Computed values

Crystal & Functional & Remark & Reaction barrier measured from the adsorbed reactant [eV] \\
\hline
SiCl$_2$F(ads) → SiClF(ads) + Cl(ads) on Ti$_5$Si$_3$(0001) with mixed Si/Ti termination & rev-vdW-DF2 & this method missed its lab check; the program warned about an electronic state & 0.74 \\